DFT results

LDA gives MgCd2Zn3Se6 (P31m) a harmonic average of the effective mass of holes over crystal directions of 0.261 mₑ, a shear modulus (VRH average) of 21.07 GPa, a polycrystalline Young's modulus (Hill) of 56.70 GPa, a maximum phonon frequency at Γ (simulation cell) of 304.5 cm⁻¹ and a ΔE_mix vs. P3m1 MgZnSe2 and P3m1 CdZnSe2 of -0.797 meV atom⁻¹.
PBEsol+D3(BJ) predicts that In3Al3As5P (Cm) has a harmonic average of the effective mass of holes over crystal directions of 0.152 mₑ.
r2SCAN predicts that ZnSc2S4 thiospinel has a harmonic average of the effective mass of holes over crystal directions of 0.469 mₑ.
PBEsol gives KLiTa2O6 (R3) (remark: doubtful) a harmonic average of the effective mass of holes over crystal directions of 1.941 mₑ.
LDA predicts that a 2D sheet of Sn3SSe5 (Cm) (2 layers) has a harmonic average of the effective mass of holes over crystal directions of 0.338 mₑ.
PBEsol gives Y2Al3In3N8 (R-3m) a harmonic average of the effective mass of holes over crystal directions of 0.731 mₑ and a maximum phonon frequency at Γ (simulation cell) of 661.1 cm⁻¹.
PBE predicts that ordered GaP0.4As0.6 (Imm2) has a harmonic average of the effective mass of holes over crystal directions of 0.139 mₑ.
rev-vdW-DF2 gives a 2D sheet of ordered W0.5Mo0.5O3 (Pmn21) (1 layer) a harmonic average of the effective mass of holes over crystal directions of 1.200 mₑ.
LAK gives In6AlGaN8 (Cm) (remark: doubtful) a harmonic average of the effective mass of holes over crystal directions of 0.726 mₑ.
TPSS predicts that YInAl4N6 (Cm) has a harmonic average of the effective mass of holes over crystal directions of 1.348 mₑ.
LDA gives MgGeTi2O6 (R3) a harmonic average of the effective mass of holes over crystal directions of 5.939 mₑ, a shear modulus (VRH average) of 53.04 GPa, a polycrystalline Young's modulus (Hill) of 143.7 GPa and a maximum phonon frequency at Γ (simulation cell) of 704.3 cm⁻¹.
PBE gives Sc3In2GaN6 (C2) (remark: doubtful) a harmonic average of the effective mass of holes over crystal directions of 0.816 mₑ.
PBEsol gives AgInBr4 (P21/c) a harmonic average of the effective mass of holes over crystal directions of 0.960 mₑ.
rev-vdW-DF2 predicts that Se (P3121) has a harmonic average of the effective mass of holes over crystal directions of 0.249 mₑ. Experiment gives it a hole mass of 1.4 m_e (trigonal, density-of-states).
r2SCAN gives Sc2GeSiO7 (Cm) (remark: doubtful) a harmonic average of the effective mass of holes over crystal directions of 3.123 mₑ.
PBEsol predicts that a 2D sheet of Pb2SeSO6 has a harmonic average of the effective mass of holes over crystal directions of 6.329 mₑ.
PBE predicts that Y2Al5InN8 (R-3m) has a harmonic average of the effective mass of holes over crystal directions of 0.679 mₑ.
r2SCAN+rVV10 gives InBGaAl2P5 (R3m) a harmonic average of the effective mass of holes over crystal directions of 0.343 mₑ.
PBE+D3(BJ) gives a 2D sheet of Bi2Sb2SeSTe4 a harmonic average of the effective mass of holes over crystal directions of 0.474 mₑ.
PBEsol gives ordered In0.2Ga0.8P (R3m) a harmonic average of the effective mass of holes over crystal directions of 0.250 mₑ, a shear modulus (VRH average) of 47.18 GPa, a polycrystalline Young's modulus (Hill) of 118.3 GPa, an elastic modulus C11 of 150.0 GPa and an elastic modulus C12 of 47.96 GPa.
PBE predicts that K2NaAlAsP (Ima2) has a harmonic average of the effective mass of holes over crystal directions of 2.367 mₑ, a shear modulus (VRH average) of 15.25 GPa, a polycrystalline Young's modulus (Hill) of 37.37 GPa, a maximum phonon frequency at Γ (simulation cell) of 364.4 cm⁻¹, a ΔE_mix vs. Ibam K2NaAlAs2 and Ibam K2NaAlP2 of 1.115 meV atom⁻¹ and a VRH Poisson's ratio of 0.225.
rev-vdW-DF2 predicts that ScSnSbTe4 (R3m) has a harmonic average of the effective mass of holes over crystal directions of 0.385 mₑ.
PBE gives Hf4Sn2SiGeO16 (Pmmm) a harmonic average of the effective mass of holes over crystal directions of 1.736 mₑ, a shear modulus (VRH average) of 99.46 GPa, a polycrystalline Young's modulus (Hill) of 256.1 GPa, a maximum phonon frequency at Γ (simulation cell) of 778.5 cm⁻¹, a ΔE_mix vs. Immm Hf2SnSiO8 and Immm Hf2SnGeO8 of 3.078 meV atom⁻¹ and a VRH Poisson's ratio of 0.287.
rev-vdW-DF2 gives a sheet of TlGeF3 (P21/m) (1 layer) (remark: doubtful) a harmonic average of the effective mass of holes over crystal directions of 4.027 mₑ.
PBE+D3(BJ)+SOC predicts that Sn4S5Se3 (Pm) (remark: doubtful) has a harmonic average of the effective mass of holes over crystal directions of 0.505 mₑ.
PBE+rVV10L predicts that a 2D sheet of BiSbTe3 (R3m) (1 layer) has a harmonic average of the effective mass of holes over crystal directions of 0.381 mₑ.
PBE predicts that La3Y3Nb2O14 (C2) has a harmonic average of the effective mass of holes over crystal directions of 1.760 mₑ.
PBE gives BaSr2Ti3O9 (P-3m1) (remark: doubtful) a harmonic average of the effective mass of holes over crystal directions of 1.182 mₑ.
PBEsol predicts that Ca2TiMn2O8 (C2/m) (remark: doubtful) has a harmonic average of the effective mass of holes over crystal directions of 6.718 mₑ.
LDA predicts that a 2D sheet of rhombohedral MoS2 (3 layers) has a harmonic average of the effective mass of holes over crystal directions of 0.716 mₑ.
LDA gives CdZnAl3GaO8 (R3m) a harmonic average of the effective mass of holes over crystal directions of 1.029 mₑ and a ΔE_mix vs. F-43m CdZnGa4O8 and F-43m CdZnAl4O8 of 4.008 meV atom⁻¹.
PBE gives MgSiO3 (C2/m) a harmonic average of the effective mass of holes over crystal directions of 2.658 mₑ.